Simulation summary

formula; symmetry; system; method; remark; E_f [eV]
BaMnZnF6; P312; neutral F vacancy, 27-atom cell, from the pure elements; HSE06; doubtful: it includes the strain energy of another functional's geometry; 5.67
cubic Cl3MnRb; -; neutral vacant Cl site (Va_Cl), relative to the pure elements, supercell of 40 atoms; GGA-PBEsol; doubtful: the run may have ended in a false, metastable or unconverged electronic or spin state; 3.76
YHBr2; R3m; neutral H interstitial, 28-atom cell, from the pure elements; r²SCAN+D3(BJ); -; 2.83
Ca2Ga4InZn3; P-4m2; neutral Ga-on-Zn antisite (Ga_Zn) (8-fold site), relative to the pure elements, supercell of 30 atoms; PET-OMAD-S (machine-learned potential); -; 0.00
Ge5Si8Sn; Cm; neutral vacant Ge site (Va_Ge) (next to 3 Si and 1 Sn), relative to the pure elements, supercell of 42 atoms; r²SCAN-L; doubtful: it includes the strain energy of another functional's geometry; 1.92
CaPtN; P42/mmc; neutral N vacancy, 24-atom cell, from the pure elements; r²SCAN; doubtful; 1.38
Nb3Se8W; -; neutral vacant Se site (Va_Se) (site 3 of 4) in a sheet, relative to the pure elements, supercell of 36 atoms; GGA-PBEsol; -; 2.12
Ba2SSe3Si; P2_1/m; neutral vacant Ba site (Va_Ba) (11-fold site), relative to the pure elements, supercell of 28 atoms; PET-OMat-S (machine-learned potential); -; 6.23
AsTe3Y4; Cmmm; neutral vacant Te site (Va_Te) (site 2 of 2), relative to the pure elements, supercell of 32 atoms; r²SCAN; -; 3.85
OSc6; P-31m; neutral vacant Sc site (Va_Sc), Sc-rich environment, 28 atoms per supercell; r²SCAN; -; 2.21
InNTi2; R3m; neutral vacant In site (Va_In), relative to the pure elements, supercell of 28 atoms; SevenNet-l3i5 (machine-learned potential); -; 1.37
F8MgO2V2; -; neutral vacant vanadium site (Va_V) in a sheet, relative to the pure elements, supercell of 26 atoms; r²SCAN+D3(BJ)-ATM; -; 16.67
Pt2Se3; C2/m; neutral vacant Se site (Va_Se) (site 2 of 3), Se-rich environment, 30 atoms per supercell; r²SCAN+D3(BJ); -; 2.20
F6Fr2Ru; P-3m1; neutral vacant Fr site (Va_Fr), relative to the pure elements, supercell of 27 atoms; GGA-PBEsol; doubtful: the cell isn't fully relaxed; 3.48
Ag4CaLaMg2; R-3m; neutral Mg-on-La antisite (Mg_La), relative to the pure elements, supercell of 32 atoms; GGA-PBEsol; -; 0.50
Te6VZr2; -; neutral vacant Te site (Va_Te) (next to 1 V and 2 Zr) in a sheet, relative to the pure elements, supercell of 27 atoms; GGA-PBEsol; -; 2.16